Compound; Space group; Case; Theory; Remark; Surface energy [J/m²]
AcInSi; I4₁md; (110) slab; r²SCAN; -; 0.74
L12 ScIr₃; -; (111) slab; GGA-PBE; -; 2.01
LuMgHfN₃; Imm2; (110) slab; r²SCAN; -; 3.14
CuS; P6₃mc; (11-20) slab; r²SCAN; -; 0.55
Hf₂Ag; I4/mmm; (001) slab, alternate slab termination; r²SCAN+rVV10; -; 1.75
YPt; Pm-3m; (211) slab; r²SCAN+rVV10; -; 1.43
ScGaS3; P-3m1; (0001) surface; r²SCAN+rVV10; -; 0.13
ThPt₅; P6/mmm; (11-20) slab; r²SCAN+rVV10; -; 1.94
LiPdTe; F-43m; (331) slab; r²SCAN+rVV10; -; 0.80
ReSiB₂P₃; P6₃mc; (0001) slab; r²SCAN; may be polar; 2.42
CsRh₂P₂; I4/mmm; (001) slab, alternate slab termination; r²SCAN+rVV10; -; 0.76
Ce₂BCN; Cmcm; (010) slab; r²SCAN+rVV10; -; 1.03
Cu3Sb4S8; Pm; (101) surface; GGA-PBE; -; 0.14
ScMgGa; P-62m; (11-21) slab; GGA-PBE; -; 1.11
LiZn₄Po₅; I-4; (211) slab; r²SCAN+rVV10; -; 0.35
LaNiC₂; Amm2; (111) slab, spin-restricted; r²SCAN; -; 1.16
SmPdP; P63/mmc; (10-12) surface; r²SCAN; -; 1.14
Li₂BaPd₂; I4/mmm; (112) slab; r²SCAN; -; 0.67
Pt₂ZrIn; Fm-3m; (211) slab; r²SCAN; -; 1.43
LaNiAsO; P4/nmm; (101) slab, spin-restricted; GGA-PBE; -; 0.71
Ba₂SrPd₂; R-3m; (0001) slab; r²SCAN; -; 0.23
CaF2-type CoSi₂; -; (331) slab, spin-restricted; GGA-PBE; -; 1.64
KNi₂Cu₂Sn₂; R-3m; (0001) slab, alternate slab termination; r²SCAN; -; 0.52
Pt5Ga; P63/mcm; (10-10) surface; r²SCAN; -; 1.59
Cd2Br3; P-3m1; (11-20) surface; r²SCAN+rVV10; -; 0.04
CsRu₂P₂; I4/mmm; (001) slab; GGA-PBE; -; 0.26
SrPdAs; P6₃/mmc; (10-13) slab; r²SCAN+rVV10; -; 1.11
ZrGe₂N₄; R-3m; (0001) slab; r²SCAN+rVV10; -; 0.28
half-Heusler LaPtBi; -; (100) slab; GGA-PBE; -; 0.76
KFe(CN)3; Fm-3m; (100) surface, no spin; r²SCAN+rVV10; may be polar; 0.65
Ba3Al2Si2H4; R-3m; (0001) surface; r²SCAN+rVV10; -; 0.40
YTeCl; Pmmn; (001) slab; vdW-DF-cx; -; 0.11